Simulation summary

Task: estimate the PBE result for EuAuSb (space group P63/mmc).
Answer: Eu spin magnetic moment m_s 6.86 μB

Experiment gives EuO (Fm-3m) an ordered moment of 6.9 μB (rock salt, for Eu).
Q: What does vdW-DF2 give for EuO (europium(II) oxide) (space group Fm-3m, #225)?
A: The Eu spin magnetic moment m_s is 6.63 μB.

Experimentally, Eu (bcc, Im-3m) has an ordered moment of 5.9 μB (for Eu, neutron diffraction).
Task: estimate the r²SCAN+rVV10 result for Eu (europium) (space group Im-3m, #229).
Answer: Eu spin magnetic moment m_s 7.27 μB

Task: estimate the PBEsol result for EuBiW2O9 (space group Pnma, #62).
Answer: Eu spin magnetic moment m_s 5.95 μB

Q: What does r2SCAN give for EuSe2 (space group I4/mcm)?
A: The Eu spin magnetic moment m_s is 6.81 μB.

Q: What does HSE06+D3 give for cubic europium difluoride?
A: The Eu spin magnetic moment m_s is 6.81 μB.

Task: estimate the r2SCAN result for Eu2W3O12 (europium(III) tungstate) (space group C2/c, #15).
Answer: Eu spin magnetic moment m_s 5.96 μB

Q: What does B3LYP give for filled skutterudite EuOs4Sb12?
A: The Eu spin magnetic moment m_s is 6.97 μB and the Os spin magnetic moment m_s is 0.00 μB.

Q: What does PBE give for rocksalt europium(II) sulfide?
A: The Eu spin magnetic moment m_s is 6.70 μB.

Q: What does PBE give for EuCd2P2 (space group P-3m1, #164)?
A: The Eu spin magnetic moment m_s is 6.75 μB.

Q: What does r²SCAN+D4 give for EuGa2Se4 (space group Fddd)?
A: The Eu spin magnetic moment m_s is 6.90 μB.

Task: estimate the LDA result for EuIr2Si2 (space group I4/mmm).
Answer: Eu spin magnetic moment m_s 6.56 μB

Q: What does AM05 give for KEuPSe4 (space group P21/m, #11)?
A: The Eu spin magnetic moment m_s is 6.74 μB.

Task: estimate the r2SCAN result for LiEuPSe4 (space group Ama2, #40).
Answer: Eu spin magnetic moment m_s 6.85 μB

Q: What does PBEsol give for Li2EuGeS4 (space group I-42m)?
A: The Eu spin magnetic moment m_s is 6.76 μB.

Q: What does PBE give for EuCdGeSe4 (space group Ama2, #40)?
A: The Eu spin magnetic moment m_s is 6.80 μB.

Task: estimate the BLYP result for Eu3Fe5O12 (space group Ia-3d).
Answer: Eu spin magnetic moment m_s 6.17 μB and Fe spin magnetic moment m_s 3.50 μB

Q: What does rev-vdW-DF2 give for EuIrGe3 (space group I4mm, #107)?
A: The Eu spin magnetic moment m_s is 6.69 μB.

Q: What does r2SCAN give for Eu9MgB20O41S2 (space group P63/m, #176)?
A: The Eu spin magnetic moment m_s is 6.36 μB.

Task: estimate the r²SCAN+rVV10 result for BaEu2ZnO5 (space group Pnma, #62).
Answer: Eu spin magnetic moment m_s 5.97 μB

Task: estimate the r²SCAN with its own U and V result for tetragonal europium vanadate (space group I41/amd, #141) (on the r2SCAN structure).
Answer: Eu spin magnetic moment m_s 5.94 μB

Task: estimate the r2SCAN result for Eu3In2P4 (space group Pnnm, #58).
Answer: Eu spin magnetic moment m_s 6.82 μB

When EuTe (Fm-3m) is measured, the ordered moment is 6.94 μB (NaCl type, for Eu, extrapolated to 0 K).
Q: What does vdW-DF2 give for rocksalt europium(II) telluride?
A: The Eu spin magnetic moment m_s is 6.89 μB.

Q: What does r2SCAN give for KEuSiS4 (space group P21, #4)?
A: The Eu spin magnetic moment m_s is 6.35 μB.

Task: estimate the BLYP result for orthorhombic europium trifluoride.
Answer: Eu spin magnetic moment m_s 5.87 μB

Q: What does HSE06+D3 give for EuTiO3 (ETO) (space group Pm-3m, #221)?
A: The Eu spin magnetic moment m_s is 6.81 μB.

Q: What does revPBE+D3 give for Eu2O2(SO4) (space group C2/c)?
A: The Eu spin magnetic moment m_s is 6.03 μB and the O spin magnetic moment m_s is 0.24 μB.

Task: estimate the RPBE result for Eu2ZnGe2OS6 (space group P-421m, #113).
Answer: Eu spin magnetic moment m_s 6.79 μB

Q: What does optB86b-vdW give for K2EuSiSe5 (space group P21/c)?
A: The Eu spin magnetic moment m_s is 6.75 μB.

Task: estimate the HSE06 result for Eu3S4 (europium(II,III) sulfide) (space group I-43d, #220).
Answer: Eu spin magnetic moment m_s 6.38 μB

Q: What does r2SCAN give for EuCdGeS4 (space group Ama2)?
A: The Eu spin magnetic moment m_s is 6.85 μB.

Task: estimate the vdW-DF-cx result for K2EuGeSe5 (space group P21/c, #14).
Answer: Eu spin magnetic moment m_s 6.71 μB